DFT results

* YLu2F3Br6 [C2/m], -0.5% uniaxial strain along [001]: r2SCAN+D3(BJ) longest distance from F to its first shell of neighbours 2.154 Å, mean transverse strain 0.197 %
* triclinic AsPO2F6 [P-1, triclinic], under 4 GPa pressure: r2SCAN+D3(BJ) longest distance from F to its first shell of neighbours 1.728 Å, change in volume -13.58 %
* Ca4TeSeF4 [Cmmm], +3% biaxial strain in the (001) plane: DFT-HSE06 longest distance from F to its first shell of neighbours 2.366 Å, strain normal to the (001) plane -2.267 %
* orthorhombic MnAlF5 [Immm, orthorhombic], +0.8% isotropic strain within the (100) plane: DFT-HSE06 longest distance from F to its first shell of neighbours 2.039 Å, strain normal to the (100) plane -0.376 %
* orthorhombic Rb2VCl3F [Immm, orthorhombic]: DFT-HSE06 (remark: not the ground state) longest distance from F to its first shell of neighbours 2.114 Å
* monoclinic perfluoroethylene (C2F4) [P2_1/c, monoclinic], under 2 GPa pressure: HSE06+D3 longest distance from F to its first shell of neighbours 1.316 Å, change in volume -11.60 %